First-principles data

r2SCAN gives In at the Al position in Sc<sub>2</sub>AlN [P6<sub>3</sub>/mmc, #194] (1 in 8) a unit-cell edge length a of 3.213 Å, a cell parameter along the c axis of 14.53 Å, a ⟨d<sub>NN</sub>⟩ (dopant site, 12-fold coordination) of 3.140 Å and a change in cell volume per atom of 0.776 %.